Computed values

TaW2MoP4 [Cm], biaxially strained by -0.8% in the (001) plane by DFT (PBEsol) → d_max from W to its first coordination shell 2.473 Å, out-of-plane strain normal to (001) 0.593 %
W2Mo2BP [P21], +1% uniaxial strain parallel to [100] by DFT (r2SCAN) → d_max from W to its first coordination shell 2.433 Å, average Poisson strain -0.305 %
ordered W0.25Mo0.75Te2 [Imm2], +3.6% uniaxial strain parallel to [001] by rev-vdW-DF2 → d_max from W to its first coordination shell 2.758 Å, average Poisson strain -0.720 %
ordered WS1.5Se0.5 [Cm], at 2 GPa by PBE+D3(BJ) → d_max from W to its first coordination shell 2.524 Å, relative volume variation -3.390 %
ordered W0.5Mo0.5N [C2/m], +0.8% uniaxial strain parallel to [010] by DFT (PBEsol) → d_max from W to its first coordination shell 2.179 Å, average Poisson strain -0.192 %
ordered W0.2Mo0.8C [Amm2], biaxially strained by +0.8% in the (001) plane by DFT (PBEsol) → d_max from W to its first coordination shell 2.190 Å, out-of-plane strain normal to (001) -0.489 %
WGeSi2O8 [C2/m], -0.5% uniaxial strain parallel to [010] by DFT (PBEsol) → d_max from W to its first coordination shell 1.973 Å, average Poisson strain 0.155 %
AlWMo2 [P2/m], biaxially strained by -1.6% in the (100) plane by DFT (r2SCAN) → d_max from W to its first coordination shell 2.740 Å, out-of-plane strain normal to (100) 1.285 %
ordered W0.25Mo0.75S2 [Pmm2], biaxially strained by +1.5% in the (010) plane by PBE+D3(BJ) → d_max from W to its first coordination shell 2.415 Å, out-of-plane strain normal to (010) -0.499 %
TaWMo [Fmm2] by DFT-LDA → d_max from W to its first coordination shell 2.764 Å
ordered NbW0.5Mo0.5Se4 [Pmm2], -0.75% uniaxial strain parallel to [001] by r2SCAN+D3(BJ) → d_max from W to its first coordination shell 2.554 Å, average Poisson strain 0.148 %
WMo3 [P2/m], -1.2% uniaxial strain along [001] by DFT (r2SCAN) → d_max from W to its first coordination shell 2.746 Å, average Poisson strain 0.351 %
ordered W0.5Mo0.5Si2 [Cmmm], biaxially strained by -3% in the (100) plane by DFT-LDA → d_max from W to its first coordination shell 2.593 Å, out-of-plane strain normal to (100) 1.075 %
ordered WSe0.25Te1.75 [Pm], biaxially strained by +3% in the (001) plane by r2SCAN+D3(BJ) → d_max from W to its first coordination shell 2.961 Å, out-of-plane strain normal to (001) -3.615 %
Sr2ZnWO6 [P21/c], +0.75% biaxial strain in the (001) plane by DFT (PBE) → d_max from W to its first coordination shell 1.941 Å, out-of-plane strain normal to (001) -0.829 %
Ti2W5 [Fmmm], +2% uniaxial strain parallel to [100] by DFT (PBEsol) → d_max from W to its first coordination shell 2.748 Å, average Poisson strain -0.579 %
TiV2WN4 [Pmm2], +0.8% biaxial strain in the (001) plane by DFT (PBE) → d_max from W to its first coordination shell 2.133 Å, out-of-plane strain normal to (001) -0.394 %
ordered Hf0.5Ti0.5WMo [Imm2], biaxially strained by -1% in the (001) plane by DFT (PBEsol) → d_max from W to its first coordination shell 2.634 Å, out-of-plane strain normal to (001) 1.120 %
ordered W0.2Mo0.8 [Fmmm] by DFT (PBEsol) → d_max from W to its first coordination shell 2.723 Å
TaW [Cmmm], +1% uniaxial strain along [010] by DFT (PBE) → d_max from W to its first coordination shell 2.839 Å, average Poisson strain -0.324 %
W6Mo [Fmmm], -0.75% uniaxial strain along [010] by DFT (PBEsol) → d_max from W to its first coordination shell 2.741 Å, average Poisson strain 0.214 %
WTiO4 [Cmmm], biaxially strained by -2% in the (010) plane by DFT (PBE) → d_max from W to its first coordination shell 2.033 Å, out-of-plane strain normal to (010) 0.840 %
NbW6 [Fmmm], -1% uniaxial strain parallel to [100] by DFT (PBEsol) → d_max from W to its first coordination shell 3.224 Å, average Poisson strain 0.272 %
TiW [P21/m], biaxially strained by +1% in the (001) plane by DFT (PBEsol) → d_max from W to its first coordination shell 3.249 Å, out-of-plane strain normal to (001) -1.135 %
ordered NbWAs1.5P2.5 [Cm], +2% uniaxial strain parallel to [010] by DFT (r2SCAN) → d_max from W to its first coordination shell 2.943 Å, average Poisson strain -0.439 %
ordered WSe1.75Te0.25 [Cm], -0.8% uniaxial strain parallel to [010] by PBE+D3(BJ) → d_max from W to its first coordination shell 2.712 Å, average Poisson strain 0.132 %
WTeO3Se3 [Cmm2], at 3 GPa by DFT-LDA → d_max from W to its first coordination shell 1.823 Å, relative volume variation -7.679 %
Ta2NbW2C5 [C2/m], -1.5% uniaxial strain parallel to [001] by DFT (r2SCAN) → d_max from W to its first coordination shell 2.321 Å, average Poisson strain 0.450 %
W2Co2CuAl3 [Pmmm], at 4 GPa by DFT (PBE) → d_max from W to its first coordination shell 2.728 Å, relative volume variation -2.032 %
W5GeSi2 [Ima2], +2.4% biaxial strain in the (100) plane by DFT (PBEsol) → d_max from W to its first coordination shell 3.351 Å, out-of-plane strain normal to (100) -1.787 %
WMo2 [C2/m], biaxially strained by +1% in the (001) plane by DFT (PBEsol) → d_max from W to its first coordination shell 2.749 Å, out-of-plane strain normal to (001) -0.858 %
ordered W0.5Mo0.5SSe [Cm], +2.4% uniaxial strain parallel to [001] by PBE+D3(BJ) → d_max from W to its first coordination shell 2.546 Å, average Poisson strain -0.533 %